Calculated properties

At the LDA level, Pb2SnTiO6 (P4/mmm) shows a ΔEf of -2.19 eV/atom.